Calculated properties

Crystal, Symmetry, System, Theory, Remark, Result, measured
tetragonal Fe₂B, -, -, vdW-DF-cx, -, net spin moment 1.22 Bohr magnetons per atom, saturation moment per atom 1.27 μB (extrapolated to 0 K)
C4HN5, P21/c, "+2.4% biaxial strain in the (010) plane, other dimensions held", HSE06+D3(BJ), -, calculated direct band gap 5.314 eV, -
PbHg₄SeTe₄, Imm2, in the CdHg₄SeTe₄ lattice, PBEsol, doubtful, electron effective mass 0.17 mₑ, -
Ca₂SeF₂, P-3m1, in the Ca₂SF₂ lattice, SevenNet-l3i5 (machine-learned potential), -, bulk modulus B 77 GPa, -